Simulation summary

HSE06+D3(BJ) gives TaWV₂S₈ (Pmm2) an enthalpy of formation of -1.13 eV/atom.

HSE06 predicts that TaMoRu₃Pt₃ (P6̄m2) (remark: doubtful: it includes the strain energy of another functional's geometry) has an enthalpy of formation of -0.42 eV/atom.

r2SCAN gives Ca₂HgO₃ (R3̄m) an enthalpy of formation of -2.34 eV/atom.

PBEsol predicts that Mo₂Zn (P3̄m1) has an enthalpy of formation of 0.08 eV/atom.